First-principles data

[hybrid DFT (HSE06)] Hf2BSe (R3m, No. 160), at the lattice parameters of Hf2CSe: density of electronic states g(E) within roughly 0.2 eV on either side of the Fermi level = 0.312 states/eV per atom, average vF = 5.685 10⁵ m/s
[N12] Hf2Sn2SeS (P4mm): frequency of the lowest Γ-point optical mode (negative values denote imaginary frequencies) = 61.21 cm^-1
[hybrid DFT (HSE06)] In2AlP2As (Cm, No. 8): average electron effective mass = 0.11 m₀
[HSE06+D3(BJ)] V4Se3S5 (Cm, No. 8): net magnetic moment μ = 0.34 μ_B/atom